Simulation summary

At the WC level, rock-salt ZnS in Fm-3m (remark: doubtful: it includes the strain energy of another functional's geometry) shows an energy relative to the R3m (form 1) phase of 270.2 meV per atom.